DFT results

monoclinic MgCo2MnO4 in #3 by r²SCAN+U → theoretical VBM–CBM gap 2.4 eV
monoclinic Ir3TeBr7 in #8 by G0W0 with spin-orbit coupling → theoretical VBM–CBM gap 2.0 eV
orthorhombic TmO(OH) in #31 by HSE06 (remark: 4f levels left out) → theoretical VBM–CBM gap 6.4 eV
tetragonal NaAlSiS4 in #82 by HSEsol → theoretical VBM–CBM gap 5.0 eV
Th2Se3S in P21 by HSE06 → theoretical VBM–CBM gap 2.4 eV
CsLaF4 in P4/mmm by evGW0 → theoretical VBM–CBM gap 10.1 eV
tetragonal Cs2PdBr5 in #139 by HSE06 with spin-orbit coupling → theoretical VBM–CBM gap 0.8 eV
orthorhombic copper(II) fluoride (CuF2) in #29 by r²SCAN+rVV10 → theoretical VBM–CBM gap 1.3 eV